{"compound": "Ba2Mg6RhZn", "space_group": "R-3m", "method": "r2SCAN", "enthalpy of formation [eV per atom]": -0.2}
{"compound": "Ti0.9Si0.1O2/ML WSe2 stack", "method": "r2SCAN", "remark": "a learned potential made the glass; this method failed its lab check", "ρ (insulator) [g/cm³]": 2.977, "high-frequency dielectric constant of the insulator": 4.015}
{"compound": "HfO2 (hafnium(IV) oxide)", "space_group": "Pca21, orthorhombic", "system": "Se replacing O, site 4a at 0.13 0.43 0.36", "method": "r2SCAN with HSE06 band edges", "remark": "further charges may be stable", "(+2/+4) charge transition level above the VBM [eV]": 1.34, "(0/+2) charge transition level above the VBM [eV]": 2.00}
{"compound": "Ni2Pt3Cu3", "space_group": "Immm, orthorhombic", "method": "r2SCAN with spin–orbit coupling", "Ni orbital moment for magnetization along the b axis [Bohr magnetons]": 0.025, "orbital magnetic moment of nickel with spins along the a axis [Bohr magnetons]": 0.019}
{"compound": "SnSe0.1Te0.9", "space_group": "Pnma, orthorhombic", "system": "disordered solid solution", "method": "HSE06", "calculated minimum vertical gap between the valence and conduction bands [eV]": 1.03}
{"compound": "La3SbAsO", "space_group": "P21/m, monoclinic", "system": "antimony-121 Mössbauer spectra", "method": "r2SCAN+rVV10", "isomer shift at Sb nuclei (InSb standard) [mm/s]": 1.23, "nuclear quadrupole coupling constant of antimony [mm/s]": -2.49, "electric field gradient Vzz at Sb [×10²¹ V/m²]": 5.69, "(Vxx − Vyy)/Vzz at the Sb site": 0.09}
{"compound": "Ca8ZnSn2", "space_group": "C2/m, monoclinic", "method": "r2SCAN", "electric field gradient Vzz at Zn [×10²¹ V/m²]": 1.23, "(Vxx − Vyy)/Vzz at the Zn site": 0.91, "magnitude of the Zn quadrupole coupling constant [MHz]": 3.63, "highest Zn NQR frequency [MHz]": 0.976, "electric field gradient Vzz at Sn [×10²¹ V/m²]": 5.25, "(Vxx − Vyy)/Vzz at the Sn site": 0.87}
{"compound": "ordered Cd0.5Zn0.5S", "space_group": "Cm, monoclinic", "method": "r2SCAN", "polaronic hole mass [m0]": 0.85}